Simulation summary

crystal	symmetry	case	theory	density of states within about 0.2 eV of the Fermi level [states/eV per atom]
Ir2Ni	I4/mmm	(001) surface, 21.6 Å film	vdW-DF-C09	1.432
In2AuCoSb2	-	(11-20) thin film, film thickness ~9 Å, plane indexed on the ordered lattice	GGA-PBEsol	0.584